Q: What does DFT (r2SCAN) give for a Ga atom (bonded to 5 O; 3.58 Å from the defect) at interstitial H (charge -1; as H on metal; nearest metals Ga at 1.5 Å, Ga at 2.6 Å, Ga at 3.4 Å, Ga at 3.4 Å and Ga at 3.5 Å) in a-Ga$_{2}$O$_{3}$ (remark: not checked against measurements; a learned potential made the glass; usually not the lowest form at this charge; without the cell's charged background, about 0.2 eV higher per unit of positive charge; with the core hole its sign may differ)?
A: The initial-state chemical shift of the Ga 1s binding energy from its mean in the defect-free film is -0.59 eV and the defect-induced initial-state shift in the Ga 1s binding energy of the same atom is 0.10 eV.

Task: estimate the DFT (r2SCAN) result for a Ga atom (bonded to 4 O; 3.88 Å from the defect) at interstitial H (charge -1; as a hydroxyl; nearest metals Ga at 2.2 Å, Ga at 2.2 Å, Zn at 2.4 Å, Ga at 2.9 Å and Ga at 3.1 Å) in amorphous Ga-Zn mixed oxide with a molar Ga-to-Zn ratio of 2:1 (remark: not checked against measurements; a learned potential made the glass; metals trap two of the electrons; without the cell's charged background, about 0.2 eV higher per unit of positive charge; with the core hole its sign may differ).
Answer: initial-state chemical shift of the Ga 1s binding energy from its mean in the defect-free film -0.01 eV and defect-induced initial-state shift in the Ga 1s binding energy of the same atom -0.10 eV

Task: estimate the DFT (r2SCAN) result for a Ga atom (bonded to 4 O and 1 H; to 4 O without the defect; 1.94 Å from the defect) at an O vacancy with one H 4.1 Å away (charge +1; as H on metal; the missing O was bonded to 3 Ga; the metals nearest to the vacant site are Ga at 2.2 Å, Ga at 2.6 Å, Ga at 2.9 Å, Ga at 3.1 Å and Ga at 3.1 Å) in amorphous In-Ga mixed oxide with a molar In-to-Ga ratio of 1:5 (remark: not checked against measurements; a learned potential made the glass; without the cell's charged background, about 0.2 eV higher per unit of positive charge; with the core hole its sign may differ).
Answer: initial-state chemical shift of the Ga 1s binding energy from its mean in the defect-free film 0.28 eV and defect-induced initial-state shift in the Ga 1s binding energy of the same atom -0.11 eV

Task: estimate the DFT (r2SCAN) result for a Ga atom (bonded to 4 O; 2.61 Å from the defect) at interstitial H (charge -1; as a hydroxyl; nearest metals Zn at 2.4 Å, In at 2.6 Å, Ga at 2.6 Å, In at 2.7 Å and In at 2.9 Å) in amorphous In-Ga-Zn oxide (In:Ga:Zn = 3:1:1) (remark: not checked against measurements; a learned potential made the glass; metals trap two of the electrons, and in HSE06 such forms are almost never as stable as charge +1; includes a lasting rearrangement of the glass; without the cell's charged background, about 0.2 eV higher per unit of positive charge; with the core hole its sign may differ).
Answer: initial-state chemical shift of the Ga 1s binding energy from its mean in the defect-free film -0.16 eV and defect-induced initial-state shift in the Ga 1s binding energy of the same atom 0.13 eV

Task: estimate the DFT (r2SCAN) result for a Ga atom (bonded to 4 O; 2.96 Å from the defect) at an O vacancy holding two H (charge 0; as two H on metals; the missing O was bonded to 2 Ga and 2 Zn; nearest metals Zn at 1.9 Å, Ga at 2.0 Å, Ga at 2.1 Å, Zn at 2.4 Å and Zn at 3.4 Å) in amorphous multicomponent oxide with In, Ga and Zn cations in a mole ratio of 1:3:2 (remark: not checked against measurements; a learned potential made the glass; with the core hole its sign may differ).
Answer: initial-state chemical shift of the Ga 1s binding energy from its mean in the defect-free film 0.08 eV and defect-induced initial-state shift in the Ga 1s binding energy of the same atom -0.13 eV

Q: What does DFT (r2SCAN) give for a Ga atom (bonded to 4 O; 3.92 Å from the defect) at interstitial H (charge -1; as H on metal; nearest metals Ga at 1.7 Å, Ga at 1.9 Å, In at 3.3 Å, Ga at 3.4 Å and Ga at 3.4 Å) in amorphous In-Ga oxide (In:Ga = 1:2) (remark: not checked against measurements; a learned potential made the glass; usually not the lowest form at this charge; without the cell's charged background, about 0.2 eV higher per unit of positive charge; with the core hole its sign may differ)?
A: The initial-state chemical shift of the Ga 1s binding energy from its mean in the defect-free film is 0.37 eV and the defect-induced initial-state shift in the Ga 1s binding energy of the same atom is 0.02 eV.

Task: estimate the DFT (r2SCAN) result for a Ga atom (bonded to 5 O; 3.92 Å from the defect) at an O vacancy holding one H (charge -1; as H on metal; the missing O was bonded to 1 In and 2 Ga; nearest metals In at 1.7 Å, Ga at 1.9 Å, Ga at 2.4 Å, In at 3.2 Å and Ga at 3.4 Å) in amorphous In-Ga oxide (In:Ga = 2:1) (remark: not checked against measurements; a learned potential made the glass; it may ionize in a larger cell; metals trap two of the electrons, and in HSE06 such forms are almost never as stable as charge +1; without the cell's charged background, about 0.2 eV higher per unit of positive charge; with the core hole its sign may differ).
Answer: initial-state chemical shift of the Ga 1s binding energy from its mean in the defect-free film -0.06 eV and defect-induced initial-state shift in the Ga 1s binding energy of the same atom -0.21 eV

Task: estimate the DFT (r2SCAN) result for a Ga atom (with a share of the trapped electrons; neighbours O at 1.84, 1.94 and 2.00 Å; nearest metal Ga at 2.46 Å; 1.52 Å from the defect) at an O vacancy (charge 0; the missing O was bonded to 3 Ga; nearest metals Ga at 1.5 Å, Ga at 1.6 Å, Ga at 2.1 Å, Ga at 3.6 Å and Ga at 3.7 Å) in amorphous Ga-Zn mixed oxide with a molar Ga-to-Zn ratio of 5:1 (remark: not checked against measurements; a learned potential made the glass; with the core hole its sign may differ).
Answer: initial-state chemical shift of the Ga 1s binding energy from its mean in the defect-free film 0.29 eV and defect-induced initial-state shift in the Ga 1s binding energy of the same atom 0.18 eV

Task: estimate the DFT (r2SCAN) result for a Ga atom (with a share of the trapped electrons; neighbours O at 1.88, 1.90 and 1.91 Å; nearest metal Ga at 2.44 Å; 2.62 Å from the defect) at an O vacancy holding one H (charge -1; as H on metal; the missing O was bonded to 1 In, 2 Ga and 1 Zn; nearest metals Ga at 1.7 Å, Zn at 2.1 Å, In at 2.3 Å, Ga at 2.6 Å and Ga at 3.4 Å) in amorphous In-Ga-Zn oxide (In:Ga:Zn = 1:4:1) (remark: not checked against measurements; a learned potential made the glass; metals trap two of the electrons, and in HSE06 such forms are almost never as stable as charge +1; includes a lasting rearrangement of the glass; without the cell's charged background, about 0.2 eV higher per unit of positive charge; with the core hole its sign may differ).
Answer: initial-state chemical shift of the Ga 1s binding energy from its mean in the defect-free film 0.13 eV and defect-induced initial-state shift in the Ga 1s binding energy of the same atom 0.23 eV

Q: What does DFT (r2SCAN) give for a Ga atom (with a share of the trapped electrons; neighbours O at 1.83, 1.88 and 1.95 Å; nearest metal In at 2.63 Å; 2.48 Å from the defect) at an O vacancy (charge 0; the missing O was bonded to 1 In, 1 Ga and 1 Zn; nearest metals Zn at 2.1 Å, In at 2.3 Å, Ga at 2.5 Å, Ga at 2.6 Å and Zn at 3.2 Å) in amorphous multicomponent oxide with In, Ga and Zn cations in a mole ratio of 3:2:1 (remark: not checked against measurements; a learned potential made the glass; with the core hole its sign may differ)?
A: The initial-state chemical shift of the Ga 1s binding energy from its mean in the defect-free film is 0.23 eV and the defect-induced initial-state shift in the Ga 1s binding energy of the same atom is 0.14 eV.

Q: What does DFT (r2SCAN) give for a Ga atom (bonded to 5 O; 3.43 Å from the defect) at an O vacancy holding one H (charge +1; as H on metal; the missing O was bonded to 2 In and 2 Ga; nearest metals Ga at 2.1 Å, In at 2.2 Å, Ga at 2.4 Å, In at 2.9 Å and In at 3.4 Å) in amorphous In-Ga oxide (In:Ga = 1:1) (remark: not checked against measurements; a learned potential made the glass; the structure isn't a minimum in HSE06; without the cell's charged background, about 0.2 eV higher per unit of positive charge; with the core hole its sign may differ)?
A: The initial-state chemical shift of the Ga 1s binding energy from its mean in the defect-free film is 0.35 eV and the defect-induced initial-state shift in the Ga 1s binding energy of the same atom is 0.10 eV.

Q: What does DFT (r2SCAN) give for a Ga atom (with a share of the trapped electrons; neighbours O at 1.84, 1.92 and 1.93 Å; nearest metal In at 2.75 Å; 1.98 Å from the defect) at an O vacancy (charge 0; the missing O was bonded to 1 In, 1 Ga and 1 Zn; nearest metals In at 1.8 Å, Ga at 2.0 Å, Zn at 2.2 Å, In at 3.3 Å and In at 3.5 Å) in amorphous multicomponent oxide with In, Ga and Zn cations in a mole ratio of 2:3:1 (remark: not checked against measurements; a learned potential made the glass; includes a lasting rearrangement of the glass; with the core hole its sign may differ)?
A: The initial-state chemical shift of the Ga 1s binding energy from its mean in the defect-free film is 0.34 eV and the defect-induced initial-state shift in the Ga 1s binding energy of the same atom is 0.00 eV.